rhombohedral cadmium indate [R3m]; r²SCAN+D3(BJ); formation energy: -1.70 eV per atom
Pb5SnSe6 [P-3m1]; SG4; formation energy: -0.51 eV per atom
Sr3ZnO4 [Amm2]; DFT-LDA (remark: doubtful: it includes the strain energy of another functional's geometry); formation energy: -2.46 eV per atom
Cu4As6N12O [I-43m]; DFT (PBEsol); formation energy: 0.55 eV per atom
monoclinic Bi2O4Pb [C2/m]; r²SCAN+rVV10 (remark: doubtful: it relaxed to a cell whose proportions differ from the given one's by over 8%); formation energy: -1.15 eV per atom
monoclinic Pt3Se7TaTe [Pm]; rVV10; formation energy: -0.39 eV per atom
Zn9Se8 [Fm-3m]; r2SCAN meta-GGA (remark: doubtful: it includes the strain energy of another functional's geometry); formation energy: -0.53 eV per atom
tetragonal Au4GeLi4 [I4/mmm]; HSE06 hybrid DFT; formation energy: -0.35 eV per atom
V4NbCN4 [R3m]; DFT (PBEsol); formation energy: -1.05 eV per atom
rhombohedral BiSbTe3 [R3m]; DFT (PBEsol) (remark: doubtful: it relaxed to a cell whose proportions differ from the given one's by over 8%); formation energy: 0.00 eV per atom
orthorhombic CaCu2O3 [Cmmm]; RPA@r²SCAN; formation energy: -1.49 eV per atom
tetragonal C4Ir5RuTa2 [I4/mmm]; MACE-MPA-0 (machine-learned potential); formation energy: 0.64 eV per atom
trigonal B2GaNSb2 [P3m1]; RPA@r²SCAN; formation energy: 0.12 eV per atom
tetragonal AlP5Sb4 [I-4m2]; PET-OMat-S (machine-learned potential); formation energy: 0.22 eV per atom
trigonal HfS4Se4Zr3 [P3m1]; r²SCAN+D3(BJ); formation energy: -1.72 eV per atom
trigonal Pb2Se3TeZn2 [P3m1]; BEEF-vdW; formation energy: -0.47 eV per atom
Nb2GaC MAX phase [P63/mmc]; OFR2; formation energy: -0.62 eV per atom
monoclinic CoLiNaS2 [Cm]; DFT-LDA (remark: doubtful: it includes the strain energy of another functional's geometry); formation energy: -0.81 eV per atom
TiWN [P4/nmm]; SevenNet-l3i5 (machine-learned potential); formation energy: -1.03 eV per atom
Hf3Ni4Zn2 [C2/m]; HSE06 hybrid DFT; formation energy: -0.36 eV per atom
monoclinic BiLiO2 [P21/m]; TM (remark: doubtful: it includes the strain energy of another functional's geometry); formation energy: -1.56 eV per atom
TlAu2Sb [P4/mmm]; DFT (PBEsol); formation energy: 0.00 eV per atom
trigonal Al4As5B2P [P3m1]; WC; formation energy: -0.14 eV per atom
BePb4SSe4 [I4/m]; rSCAN (remark: doubtful: it includes the strain energy of another functional's geometry); formation energy: -0.55 eV per atom